Computed values

When zinc-blende beryllium monosulfide is calculated with r²SCAN, the mean atomic volume is 14.5 Å^3/atom.
We ran MACE-MPA-0 (machine-learned potential) on trigonal NbVW (P3m1, No. 156) (remark: without LO-TO splitting) and found that its highest Γ-point phonon frequency is 240 cm^-1.
When Ni3InSn2 (P6/mmm) (-3% biaxial strain in the (0001) plane) is calculated with SG4, the theoretical energy band gap is 0.00 eV.
We ran r²SCAN on cubic RhPdCuAl (F-43m, No. 216) and found that its a-axis length is 5.956 Å, its volumetric mass density is 9.426 g cm⁻³, its average nearest-neighbour interatomic distance is 2.579 Å, its minimum distance from Cu to its nearest neighbors is 2.579 Å and its maximum first-shell bond length around copper is 2.579 Å.
When monoclinic LiScCl4 (P2/m, No. 10) is calculated with r2SCAN+D3(BJ), the mean atomic volume is 22.5 Å^3/atom.
We ran PBEsol on cubic zinc telluride (ZnTe) (F-43m, No. 216) (applied [110]–[001] shear of +3%) (remark: doubtful) and found that its static dielectric constant is 11.5. In the lab, unstrained ZnTe (zincblende, F-43m) shows a static permittivity of 10.4.
When TaCoNiCu (Pmmm) is calculated with r2SCAN+rVV10, the theoretical energy band gap is 0.00 eV.
We ran r²SCAN on Sn7Ge (Cm) and found that its heat of formation is 0.04 eV atom⁻¹.
When ZnScAlSSe3 (P1) is calculated with PBEsol (remark: doubtful), the directional harmonic mean hole mass ⟨1/m_h*⟩⁻¹ is 1.986 m_e.
We ran r²SCAN on orthorhombic CdZn2S2Se (Imm2, No. 44) (remark: without LO-TO splitting) and found that its highest Γ-point phonon frequency is 313 cm^-1.
We ran HSE06 on trigonal Rh3Zn2Sb (P-3m1, No. 164) (+2% axial strain in the [11-20] direction) and found that its mean atomic volume is 14.6 Å^3/atom.
We ran PBEsol on CaMg3Bi2N6 (P1) and found that its heat of formation is -0.17 eV atom⁻¹.
When tetragonal SbSeO (I4/mmm, No. 139) is calculated with LDA (remark: without LO-TO splitting), the highest Γ-point phonon frequency is 386 cm^-1.
When monoclinic PbSnSe2 (Cm, No. 8) is calculated with r2SCAN+rVV10, the a-axis length is 7.228 Å, the length of lattice vector b is 4.175 Å, the c is 8.013 Å, the volumetric mass density is 6.967 g cm⁻³, the average nearest-neighbour interatomic distance is 2.885 Å and the average distance between Se and its 3 nearest neighbours is 2.885 Å.
When monoclinic InAl4Sb2P3 (Cm, No. 8) is calculated with r²SCAN, the static dielectric constant is 11.3.
We ran LDA on BiSbSSe2 (P3m1) and found that its shear modulus (VRH average) is 16.65 GPa, its isotropic Young's modulus in the Voigt–Reuss–Hill (VRH) scheme is 43.74 GPa, its elastic stiffness c11 is 90.17 GPa, its elastic stiffness c12 is 30.00 GPa and its elastic stiffness c13 is 21.70 GPa.